{"formula": "TaCu2Al", "sg": "P4mm", "case": "neutral point defect V_{Al}, calculated in a cell of 32 atoms", "xc": "LDA", "density of states within about 0.4 eV of the Fermi level [states/eV per atom]": 0.489}
{"formula": "Ta2Pd9Au", "sg": "P4/mmm", "case": "neutral point defect V_{Pd} (site 4 of 4), calculated in a cell of 24 atoms", "xc": "OFR2", "density of states within about 0.4 eV of the Fermi level [states/eV per atom]": 0.365}
{"formula": "La2ZnVO6", "sg": "R-3", "case": "neutral vanadium antisite on the lanthanum site, calculated in a cell of 30 atoms", "xc": "N12", "net spin moment of the cell [μB]": 5.003, "largest spin moment on one atom [μB]": 1.844}
{"formula": "B2 RhIn", "case": "point defect Si_{In}, doped with 12.5% silicon", "xc": "GGA-PBEsol", "density of states within about 0.4 eV of the Fermi level [states/eV per atom]": 0.578}